DFT results

When the reaction Al* + 3 F* + 2 Hhfac(g) → Al vacancy + AlF(hfac)2(g) + 2 HF(g) at a top Al atom (originally bonded to 5 F) on AlF3 in the amorphous phase (1.39 nm² slab cell) is calculated with r²SCAN+rVV10 (remark: this method missed its lab check on which materials etch; one site of one small amorphous model), the energy change of the overall reaction per etched atom is 3.32 eV.
We ran r²SCAN+rVV10 on the 180° polarization domain wall on (21-30) in wurtzite-structure ZnSe (IDB* inversion domain boundary, kinks every 2½ unit cells, wall step by motion of these kinks) (remark: not checked against measurements) and found that its γ_DW is 172.6 mJ/m², its domain-wall migration barrier per unit area is 81.9 mJ/m², its E_c for barrierless motion of the whole domain wall (0 K) is 24 MV/cm and its polarization change across the domain wall is 116.6 μC cm⁻².
We ran hybrid DFT (HSE06) on the SiO2/Si(110) heterostructure (interface number 2) (remark: one small model of the interface; this method missed its lab check) and found that its valence band edge of Si relative to that of amorphous SiO2 is 3.60 eV and its conduction band offset, E_C(a-SiO2) − E_C(Si) is 2.75 eV.
When the reaction 3 Al(CH3CH(CH2)CH3)3(g) + Ir(CH2CHCH2)(CO)3(g) → IrAl3(s) + 9 CH3C(CH2)CH3(g) + 3/2 C2H2(g) + 3 CO(g) + 11/2 H2(g) is calculated with ωB97M-V with measured sublimation enthalpies and rev-vdW-DF2's formation energy of the solid (remark: this method missed its lab check), the reaction enthalpy at 298 K is 7.74 eV.
When the etch step (*O)2SiF2 + H2O(g) + H2O(g) → (*O)SiF2(OH) + *OH + H2O(g) (H2O breaking the Si-O back bond, with a second H2O as the proton's relay) on OH-terminated α-quartz SiO2(0001) (geminal silanols, 9.7 OH/nm²) (A_cell = 1.44 nm²) is calculated with r²SCAN+rVV10, the E_HOMO (slab, before reaction, vs. vacuum) is -8.17 eV, the lowest unoccupied level of the slab relative to the vacuum level before reaction is -1.95 eV and the change in surface-normal dipole per cell at the TS vs. the pre-reaction surface (outward positive) is 0.35 e Å.
When gaseous CH3OO (name: methylperoxyl radical) is calculated with B2GP-PLYP-D3(BJ)//ωB97X-D3(BJ) (remark: not checked against measurements), the vertical IP is 10.55 eV, the electron affinity at the fixed neutral geometry is 0.54 eV and the anion VDE is 1.47 eV.
When the gas-phase reaction MoI4 + SiH4 → MoHI3 + SiH3I is calculated with CCSD(T)//PBE0-D3(BJ) (remark: not checked against measurements), the ΔH_298K for the reaction is 58.5 kJ/mol.
When antipolar orthorhombic (Pbca) HfO2 with Ce on 6.25% of the cation sites, with the dopants filling adjacent cation planes in turn, normal to the polar phase's c axis (no external stress, supercell composition Hf30Ce2O64) is calculated with r²SCAN+rVV10, the min(a_pc, b_pc, c_pc) is 5.024 Å, the intermediate pseudocubic lattice parameter is 5.073 Å and the length of the longest pseudocubic cell edge is 5.239 Å.
We ran DFT (r2SCAN) on a Ga atom (bonded to 5 O; to 4 O without the defect; 3.17 Å from the defect) at an O vacancy (charge 0; the missing O was bonded to 2 Ga and 1 Zn; nearest metals Ga at 1.1 Å, Zn at 2.1 Å, Ga at 2.8 Å, Ga at 3.0 Å and Ga at 3.2 Å) in amorphous InGaZnO4 (remark: such values missed their lab check; a learned potential made the glass) and found that its C_Q(⁷¹Ga) is -12.4 MHz and its asymmetry parameter η of the electric field gradient tensor is 0.28.
When C incorporated on the O sublattice adjacent to an interstitial H atom in baddeleyite-type hafnium(IV) oxide (O site with 4 Hf ligands, mean bond length 2.20 Å, net spin moment 1 μB when the charge is 0 and 0 μB when it is -1, metastable geometry at charge 0) is calculated with hybrid DFT (HSE06) (remark: one charge is never the lowest (negative U)), the offset ΔQ of the potential energy curve minima for charge states 0 and -1 is 2.45 amu^½ Å and the maximum displacement of any atom between the q = 0 and q = -1 geometries is 0.21 Å.
We ran HSE06-D3(BJ)//r²SCAN+rVV10 on the etch step NF3(g) → 2 F (each on 1 Zr) + F (on 2 Zr) + N (on 1 O), which forms NO, where the NO is held as a cation (NF3 breaking its N-F bond) on clean m-ZrO2(-111) (1.33 nm² slab cell) (remark: not checked against measurements) and found that its initial-state adsorption energy E_ads (negative values indicate binding) is -0.38 eV and its product energy with respect to the separated reactants is -5.11 eV.
We ran RPBE//rev-vdW-DF2 on SiH4 adsorbed on a NiSi(111) surface terminated by nickel and silicon and already carrying 1.9 cyclopentadienyl ligands per square nanometer (slab cell with a surface area of 1.54 nm²) (remark: the same calculation in rev-vdW-DF2 missed its lab check on clean surfaces; the clean surface's cell may differ in width) and found that its ΔΔE_ads vs. clean surface (positive = weaker binding) is -0.08 eV.
When Pb incorporated on the Al sublattice in α-aluminum(III) oxide (R-3c) (charge -1, atom: Al with 6 O at 1.90 to 1.92 Å, 3.0 Å from the defect) is calculated with DFT (r2SCAN), the ground-state partial charge on aluminum from Bader analysis is 2.51 e and the change in Al Bader charge relative to the perfect crystal is 0.00 e.
When the second intermediate in the aqueous cleavage of the Si-O bond of Si(OH)3-OB(OH)3⁻ (a cluster model of borosilicate glass) by water (3 further explicit waters, in pure water, associative path; at this point: adduct) is calculated with ωB97M-V/SMD//B3LYP-D4, the Wiberg bond order between the central Si and the leaving O is 0.39, the intrinsic atomic orbital (IAO) charge on the Si center is 1.87 e and the q_IAO(leaving O) is -0.74 e.
When Mg-doped monoclinic HfO2 (P21/c) with Mg on 3.12% of cation sites and charge-compensating vacancies on 1.56% of O sites (epitaxial constraint: polar phase (001), biaxial strain +3%, orientation of lowest energy for this phase, 1 SQS, Hf31MgO63) is calculated with DFT-PBEsol (remark: not checked against measurements), the average low-frequency dielectric constant at constant strain is 18.4, the clamped static ε_⊥ with the long axis and the twofold axis in-plane is 20.2, the ⟨ε_∞⟩ is 4.86, the lowest eigenvalue of the clamped static dielectric tensor is 15.8, the intermediate principal component of the static permittivity tensor (clamped) is 19.1 and the largest principal static ε_r at constant strain is 20.3.
We ran rev-vdW-DF2 on crystalline In(acac)3 (molecular solid in P21/c, primitive cell of 4 formula units, assumed to pack like the corresponding chromium compound) and found that its mean r(In–O) is 2.162 Å, its shortest intermolecular O···H distance is 2.29 Å, its shortest intermolecular C···H distance is 2.72 Å, its shortest intermolecular H···H distance is 2.21 Å and its shortest intermolecular In···C distance is 4.33 Å.
We ran DFT (r2SCAN) on InGaZnO4 (space group R3m) with 6.25% Sb substitution on the In sublattice (7.7×10²⁰ cm⁻³) (periodically doped crystal, Ga and Zn segregated by layer, neutral dopants, cell held at the pristine r2SCAN size and shape, no spin-orbit interaction) (remark: not checked against measurements) and found that its calculated mean energy of the Sb s level in the gap (above the valence band edge) is 1.51 eV, its calculated bottom of the Sb s level in the gap (above the valence band edge) is 1.44 eV, its calculated top of the Sb s level in the gap (above the valence band edge) is 1.55 eV, its filling of the Sb s level in the gap is 100 % and its share on Sb of the Sb s level in the gap is 30 %.
When a C atom (bonded to N and 2 C; C-N 1.34 Å, C-C 1.38 to 1.50 Å) of gaseous N,N'-dimethyl-2,4-pentanediimine (enamine) (Hnacnac) (isolated molecule) is calculated with r²SCAN on r²SCAN+rVV10 geometries, the initial-state Bader charge of C (no core hole) is 0.41 e and the final-state Bader charge of C, including the core-hole charge is -0.72 e.
We ran r²SCAN+rVV10//rev-vdW-DF2 on solid C2H4Cl6Si2 (SMILES Cl[Si](Cl)(Cl)CC[Si](Cl)(Cl)Cl) (molecular solid crystallizing in P21/c, primitive cell containing 2 formula units) (remark: the same calculation in rev-vdW-DF2 missed its lab check on differences between like compounds; melting and decomposition are ignored) and found that its log10 VP (Pa, 0 °C) is -0.1, its log10 VP (Pa, 25 °C) is 1.2, its log10 VP (Pa, 50 °C) is 2.3, its log10 VP (Pa, 100 °C) is 4.1 and its T_sub at a vapor pressure of 1 Torr is 319 K.
When the gas-phase reaction CoCp(CO) + B(OH)(OSiH3)2 → CoH(OB(OSiH3)2)Cp(CO) (second reactant: a molecular model of boron's hydroxyl; surface modeled: silica) is calculated with r²SCAN-D4//ωB97X-D3(BJ) (remark: not checked against measurements), the enthalpy of activation at 298 K (singlet pathway, from separated reactants) is 41.3 kJ/mol.
We ran transition-state theory on rev-vdW-DF2//r²SCAN+rVV10 on the reaction Ru(tmm)(CO)3 → C7H5O3Ru* + H* (by C-H scission; Ru(tmm)(CO)3 = tricarbonyl(trimethylenemethane)ruthenium) at a full inhibitor layer of (dimethylamino)trimethylsilane (bound by SiMe3(NMe2) → SiC5H14N* + ½ H2; 2.0 per nm²) on bare Co(0001) (1.47 nm² cell, gas at 10 Pa) (remark: not checked against measurements; from a constrained structure, not a true saddle; the inhibitors move aside, over an unknown barrier; the top may be a constrained point on the way into the layer; with estimated vibrations) and found that its log10 of the net turnover frequency in s⁻¹ at 150 °C, neglecting competing reactions is -4.4, its log10 of the net turnover frequency in s⁻¹ at 250 °C, neglecting competing reactions is -3.8 and its log10 of the net turnover frequency in s⁻¹ at 350 °C, neglecting competing reactions is -3.5.
When the decomposition of surface-bound RuO4 to surface-bound RuO3 and O on Ru(0001) with 7.9 coadsorbed NH per nm² (slab cell with a surface area of 1.02 nm²) is calculated with harmonic transition-state theory on RPBE//rev-vdW-DF2 (remark: the layer rearranges into a higher form than its reference, and a lower one may exist; may be too fast, as any rise to the separated fragments isn't counted), the log10 of the reactive uptake coefficient at 300 °C, excluding site blocking by the layer is 0.0.
We ran hybrid DFT (HSE06) on interstitial H near the interfaces of the HfO2/SiO2 stack on Si(001) (0.2 Å into the amorphous SiO2 from interface 1, the upper (001) face of Si against SiO2, bonded to 2 Si at charge +1, bonded to 1 Si at charge -1, Fermi level at the VBM of Si, against H2 molecules) (remark: one site in one model; its depth differs with its charge; not checked against measurements) and found that its defect formation energy E_f for q = +1 is 0.40 eV.
We ran r²SCAN+rVV10 on the reaction Si-O + HF → Si-F + H-O of one molecule with one Si-O bond in glassy Al2SiO5 (at one 1.7 Å bond picked as typical, with the attacked Si bonded to 4 O, and the leaving O to 2 Si and 1 Al at angles of 92° and 139° to the bond, at the transition state) (remark: a learned potential made the glass; other bonds change too) and found that its partial-Hessian imaginary frequency (remaining host atoms fixed) is 553 cm^-1, its internuclear distance r between the attacked silicon and the leaving oxygen is 1.86 Å, its Si(attacked)–F(molecule) distance is 1.93 Å, its distance of the transferred hydrogen atom from the molecule's fluorine atom is 1.16 Å and its r(leaving O···transferred H) is 1.22 Å.
When Al incorporated on the Ti sublattice adjacent to an O vacancy in rutile (titanium(IV) oxide) (charge +2, spin 1/2, about C1 symmetry, nucleus: Al with 5 O at 1.77 to 1.92 Å, part of the defect, 1.92 Å from the atom with the most spin) is calculated with hybrid DFT (HSE06), the quadrupole coupling constant C_Q(²⁷Al) is 7.38 MHz, the η_Q is 0.86, the net unpaired spin inside the atomic Voronoi polyhedron is -0.009 electrons, the local s-channel spin population (PAW-sphere projection) is -0.002 electrons, the net p-electron spin within the atom's projector augmented-wave sphere is -0.005 electrons and the d-orbital spin population in the atom's PAW sphere is -0.002 electrons.
We ran RPBE-D3//r²SCAN+rVV10 on EtSH adsorbed on GaN(0001), with NH2 on three in four of the top Ga atoms and NH3 on the rest (adsorbed as the whole molecule, 0.95 per square nanometre) (remark: not checked against measurements; the slab has an unscreened polarization field) and found that its binding energy to the surface (negative if bound) is -0.40 eV.
When the gas-phase ion-pair formation e⁻ + As(vinyl)3 → As(vinyl)2⁺ + C2H3⁻ + e⁻ is calculated with r²SCAN-D4//ωB97X-D3(BJ) (remark: not checked against measurements), the thermochemical threshold at 0 K is 9.56 eV.
When Ni3Sn-type La3Al (P63/mmc) (r2SCAN structure) is calculated with DFT (r2SCAN), the ballistic-limit conductance per cross-sectional area, current crossing the (0001) plane is 0.387 ×10¹⁵ S/m², the ballistic-limit conductance per cross-sectional area, current crossing the (10-10) plane is 0.537 ×10¹⁵ S/m², the ballistic-limit conductance per cross-sectional area, current crossing the (11-20) plane is 0.534 ×10¹⁵ S/m² and the ballistic-limit conductance per cross-sectional area, current crossing the (10-11) plane is 0.481 ×10¹⁵ S/m².
We ran DFT (r2SCAN) on Au incorporated on the Ge sublattice in zinc-blende Ge0.5Si0.5 (ordered cell, defect charge -1) (remark: rough, as its electronic state depends on the k-points; sensitive to a small gap between the defect's levels) and found that its on-site force constant of Au along the softest direction is 8.7 eV/Å², its intermediate principal on-site spring constant k_mid of gold is 12.1 eV/Å² and its on-site spring constant k_max of gold in the direction of greatest stiffness is 12.3 eV/Å².
We ran HSE06 on r²SCAN+rVV10 geometries on La,Y-codoped polar orthorhombic (Pca2_1) Hf0.5Zr0.5O2 with La on 3.12% and Y on 3.12% of the cation sites and compensating vacancies on 1.56% of the O sites (zero stress, one Hf15Zr15LaYO63 SQS supercell, coherent switching path through the t-phase) and found that its calculated electronic band gap (at the transition state) is 5.13 eV.
When the reaction Y* + 3 F* + C2H6(g) → Y vacancy + YF2(C2H5)(g) + HF(g) at a top Y atom (originally bonded to 8 F) on (010) YF3 surface (1.66 nm² slab cell) is calculated with r²SCAN+rVV10 (remark: this method missed its lab check on which materials etch), the energy change of the overall reaction per etched atom is 9.25 eV.
When the antiphase boundary on (0 0 1) with displacement vector 1/2[1 0 0] in fluorite AuAl2 is calculated with r²SCAN + Landauer transport (remark: this method missed its lab check on pure metals' clean boundaries), the resistance–area product (RA) is 0.604 fΩ m², the ⟨R⟩, average electron reflection probability is 30.7 % and the G/A (Landauer) is 0.5076 ×10¹⁵ S/m².